Sn4Cu3O12 in Im-3 by DFT (PBEsol) => calculated energy band gap 0.0 eV